DFT results

[r2SCAN] Hf5Zn3 (P4/mmm), (110) surface, 6.8 Å film: vacuum work function = 4.26 eV
[TM] IrBi2 (C2/m), (110) surface, 7.8 Å film: vacuum work function = 4.32 eV
[HSE06] (001) Y4CTe2 surface (C2/m), 7.3 Å thick: vacuum work function = 2.70 eV
[PBEsol] Zr2C, thin film exposing the (001) face, ~9 Å thick, outermost Zr replaced by Ti: vacuum work function = 3.76 eV
[HSE06] (001) Sc2TiNbGe2 surface (P-4m2), 7.3 Å thick (remark: doubtful): vacuum work function = 2.68 eV
[rVV10] Hf2TaSSe5 (Cm), 2D slab, 2-layer-thick film (remark: doubtful): vacuum work function = 5.08 eV
[LDA] ordered ZrSe0.5Te1.5 (Pm), 2D slab, 1L nanosheet (remark: doubtful): vacuum work function = 5.14 eV
[HSE06] TaRuRhGe, thin film exposing the (100) face, thickness t ≈ 8 Å: vacuum work function = 4.59 eV
[MS1] (100) VRh8 surface (I4/mmm), 8.0 Å thick: vacuum work function = 4.27 eV
[r²SCAN+SOC] (001) TiGe surface (Cmcm), 9.2 Å thick: vacuum work function = 3.97 eV
[BEEF-vdW] (110) WGeAs surface (C2/m), 12.1 Å thick: vacuum work function = 5.05 eV
[HSE06] (100) BaCoAuP surface (P4/nmm), 3.8 Å thick: vacuum work function = 4.12 eV
[LDA] (110) Ta2Ru surface (P4/mmm), 9.0 Å thick: vacuum work function = 4.76 eV
[LDA] (110) Ag4CuAl3 surface (P2/m), 12.3 Å thick: vacuum work function = 4.65 eV
[r2SCAN] (100) ScCoBN surface (P4/nmm), 6.6 Å thick: vacuum work function = 4.00 eV
[TM] Ta3Al, (010) film, about 10 Å thick (on the ordered crystal's own axes): vacuum work function = 4.52 eV
[PBEsol] (100) LiLaSn2 surface (Cmcm), 11.3 Å thick: vacuum work function = 3.32 eV
[HSE06] (110) NbRuRhAl surface (P4mm), 4.2 Å thick: vacuum work function = 4.52 eV
[r²SCAN+D3(BJ)-ATM] Zr2NbSe6, As-on-Se substitution (next to 1 Nb and 2 Zr) in a sheet, on 1 of 18 sublattice sites: vacuum work function = 5.23 eV
[PBEsol] (110) CaPtZn3 surface (Cmcm), 15.4 Å thick: vacuum work function = 4.00 eV
[SOGGA] (100) Nb4Pt surface (C2/m), 19.9 Å thick: vacuum work function = 3.62 eV
[r²SCAN+rVV10] MnS2, Fe-on-Mn substitution in a sheet, dopant: Fe, 14.3%: vacuum work function = 5.99 eV
[r²SCAN+D3(BJ)-ATM+SOC] Pd5SnTe2 (I4/mmm), 2D slab, 1L nanosheet (remark: doubtful): vacuum work function = 4.47 eV
[TASK] (0001) Au2ZnGa2 surface (P-3m1), 15.8 Å thick (remark: doubtful: the k-mesh, or the interpolation on it, may be too coarse): vacuum work function = 4.41 eV
[r2SCAN] (100) LaIrSbO surface (P4/nmm), 6.3 Å thick: vacuum work function = 3.53 eV
[r2SCAN] (100) Ag2CuInS4 surface (I-4), 14.0 Å thick: vacuum work function = 5.46 eV
[HISS] (010) Mg2La3Pt2AuIn surface (Amm2), 19.7 Å thick: vacuum work function = 2.77 eV
[SOGGA] (11-20) Ta4AuSiC2 surface (P-6m2), 7.9 Å thick: vacuum work function = 4.16 eV
[HSE06] (10-10) Mg3PdAl3Ge2 surface (P-62m), 11.7 Å thick: vacuum work function = 3.86 eV
[HSE06] (10-10) Mg3RhPt2In3 surface (P-62m), 6.7 Å thick: vacuum work function = 4.15 eV
[r2SCAN] Ca2CuO3 (Immm), (100) surface, 8.1 Å film: vacuum work function = 3.41 eV
[PBEsol] (101) CaCu4Zn4 surface (I4/m), 15.1 Å thick: vacuum work function = 4.24 eV